Crystal & System & Functional & Remark & log10(reaction probability per collision from the gas) at 300 °C, site blocking by the layer ignored \\
\hline
reaction Ru(dmbd)(CO)3* → Ru(dmbd)(CO)2* + CO* on Ru(10-15) precovered with 5.9 NH per nm² & 1.69 nm² cell, dmbd: 2,3-dimethylbutadiene & harmonic transition-state theory on r²SCAN+rVV10//rev-vdW-DF2 & the same calculation in rev-vdW-DF2 missed its lab check on clean surfaces' barriers; the barrier may be far too high, as the path may not begin at the reactant's lowest pose; the layer rearranges into a higher form than its reference, and a lower one may exist; the search may have missed a lower arrangement of the layer; the barrier may be far too high, as the top wasn't joined to the reactant; no saddle, as the path falls straight to the products; may be too fast, as any rise to the separated fragments isn't counted & 0.0 \\
Si$_{2}$Cl$_{6}$* → SiCl$_{2}$SiCl$_{3}$* + Cl* on a NiSi(111) slab (Ni/Si-terminated) with a preadsorbed Cl coverage of 5.2 nm⁻² & 1.16 nm² cell & harmonic transition-state theory on RPBE//rev-vdW-DF2 & the barrier may be too high, as the path starts above the reactants' lowest state; the layer rearranges into a higher form than its reference, and a lower one may exist; the search may have missed a lower arrangement of the layer; may be too fast, as any rise to the separated fragments isn't counted & -30.8 \\